First-principles data

crystal  space group  case  theory  remark  result
α-cristobalite SiO2(101) with 4.9 Cl per nm²  -  Cl atom (in CH3AlCl; bonded to Al) of reacted AlMe2Cl (split into CH3AlCl2 (with Cl from the slab, on Cl) and CH3 (on Si)), coverage 0.61 per nm²  r2SCAN+rVV10  other products may be lower  bond length Cl-Al 2.10 Å; height above the adsorbate-free surface's top heavy atom 3.2 Å
m-hafnium(IV) oxide  -  Ta_Hf–C_O center, charge 0, spin 1/2, on the O site with 4 Hf at a mean 2.20 Å, about C1 symmetry, nucleus: O with 4 Hf at 2.14 to 2.23 Å, 2.75 Å from the atom with the most spin  HSE06  this charge is never the stable one  net p spin on the atom (in its PAW sphere) 0.013 electrons
gaseous OsC8F6HN2O3 in the saturated vapor over solid Os2(C5HF6N2)2(CO)6 (C5HF6N2 has SMILES FC(F)(F)c1cc(C(F)(F)F)[n-]n1)  -  molecular crystal, space group P-421m, 2 formula units per primitive cell  rev-vdW-DF2  this method missed its lab check on differences between like compounds; melting and decomposition are ignored; this method overstates metal-organics' vapor pressures, on average over tenfold; this functional's sublimation energies depend on the pseudopotentials  mole fraction (at the temperature where the vapor pressure is 1 Torr) 6.5e-24
amorphous oxide with a metal composition of In:Ga:Zn = 1:1:2  -  O atom (bonded to 4 Zn; 3.77 Å from the defect) at an O vacancy holding one H (charge -1; as H on metal; the missing O was bonded to 2 In and 2 Zn; nearest metals Zn at 1.9 Å, In at 2.1 Å, Zn at 2.7 Å, In at 3.0 Å and Ga at 3.2 Å)  r2SCAN  such values missed their lab check; a learned potential made the glass; metals trap two of the electrons, and in HSE06 such forms are almost never as stable as charge +1  quadrupole coupling C_Q of ¹⁷O -1.86 MHz; field-gradient asymmetry η 0.84
bare GaN(10-10)  -  ordered monolayer of the alcohol C8H18O (R-OH → RO* + H*, R = octyl, H* on a surface anion), 4.06 molecules per nm², 2 per cell  rev-vdW-DF2  not checked against measurements  reaction energy per molecule (from the uncoated surface and the gas, negative if favourable) -3.01 eV; reaction energy per area (from the uncoated surface and the gas, negative if favourable) -12.2 eV/nm²
gas-phase ligand exchange Ti(N(CH3)2)2Cl2 + Al(CH3)3 → Ti(N(CH3)2)(CH3)Cl2 + Al(N(CH3)2)(CH3)2  -  -  CCSD(T)//ωB97X-D3(BJ)  not checked against measurements  reaction enthalpy at 298 K 32.2 kJ/mol
otherwise H-covered Si(001)-2×1  -  reaction GeH3SiH3(g) → GeH3* + SiH3* (dissociative adsorption) at the two atoms of one dimer (bare Si and bare Si), 2.36 nm² cell  transition-state theory on HSE06-D3(BJ)//r2SCAN+rVV10 with a ωB97M-V cluster correction  r2SCAN+rVV10 missed its lab check on barriers; a lower path may exist  log10 of the rate of crossing the barrier in s⁻¹ (from the gas at 1 Torr, per free site, 400 °C) -2.3; log10 of the rate of crossing the barrier in s⁻¹ (from the gas at 1 Torr, per free site, 600 °C) -1.3; log10 of the rate of crossing the barrier in s⁻¹ (from the gas at 1 Torr, per free site, 800 °C) -0.7; log10 of the rate of crossing the barrier in s⁻¹ (from the gas at 1 Torr, per free site, 1000 °C) -0.2; log10 of the rate constant of crossing the barrier in s⁻¹ (from the adsorbed state, 400 °C) 4.4; log10 of the rate constant of crossing the barrier in s⁻¹ (from the adsorbed state, 600 °C) 6.3
elementary step SiH(CH3)3* → Si(CH3)3* + H* on Si-covered Mo(110) with 10.7 preadsorbed Si atoms per nm²  -  1.12 nm² cell  optB88-vdW//rev-vdW-DF2  the same calculation in rev-vdW-DF2 missed its lab check on clean surfaces' barriers  activation barrier from the adsorbed reactant 0.27 eV; energy of the transition state relative to the gas-phase reactant -0.30 eV
HCO adsorbed on Ru(0001) precovered with 2.9 CH2CHCH2 per nm²  -  1.02 nm² cell  RPBE//rev-vdW-DF2  the same calculation in rev-vdW-DF2 missed its lab check on clean surfaces; an adsorbed state may be short-lived  formation energy (against CH4(g), H2O(g) and H2(g)) 2.05 eV
reaction of adsorbed cyclo[CCCH2CH2CCH(O)CH2CH2] with adsorbed O to adsorbed cyclo[CCCH2CH2CH(O)CCH2CH] and OH on Ir(100)  -  -  rev-vdW-DF2  -  C-H distance in the transition state (breaking bond) 1.62 Å; H-O distance in the transition state (forming bond) 1.06 Å; magnitude of the transition state's imaginary frequency (rigid slab) 243 cm-1; net Bader charge on the adsorbate in the transition state -1.37 e; zero-point correction to the forward barrier -0.14 eV
ordered Hf0.5Zr0.5O2  #7  H_i–Y_Hf center, polar orthorhombic phase, Hf and Zr in alternate (001) planes, charge +1, spin 1/2, about C1 symmetry, nucleus: O with 2 Zr at 2.06 to 2.36 Å, 1 Hf at 2.16 Å and 1 O at 2.34 Å, 2.34 Å from the atom with the most spin  DD-PBE0 on HSE06 geometries  -  isotropic ¹⁷O hyperfine coupling a -39.8 MHz; axial ¹⁷O hyperfine coupling b (A∥ = a + 2b) -55.2 MHz; quadrupole coupling eQVzz/h of ¹⁷O -5.45 MHz; net spin on the atom (in its Voronoi cell) 0.342 electrons
silicon monovacancy near the interface of HfSiO4 with the (001) face of silicon  -  3.1 Å into the Si from interface 1, the upper (001) face of Si against HfSiO4, at a site bonded to 4 Si, Fermi level at the VBM of Si, against Si  HSE06  one site in one model; includes a wider rearrangement of the stack; the defect moves or rebonds away from this site; not checked against measurements  formation energy (charge 0) 2.40 eV; formation energy (charge -1) 3.76 eV